Simulation summary

The band of the C-C stretch of CH bonded to two C and Mg (mixed with the bend of CH bonded to two C and Mg; the higher in wavenumber of 2 such; 2 modes per cell) at the reacting site after the step O-SiMe3* + MgCp2 → O-Mg(C5H5)* + Si(C5H5)Me3 (earlier: SiMe3(NMe2) binds at O-H and loses NMe2 as HNMe2) on (101)-oriented alpha-cristobalite SiO2 with 4.9 Q3 Si-OH surface sites per nm² (1.6 nm² cell) was studied in rev-vdW-DF2 (remark: the product may have lower forms), where its avg. bond length (stretching bonds) equals 1.424 Å.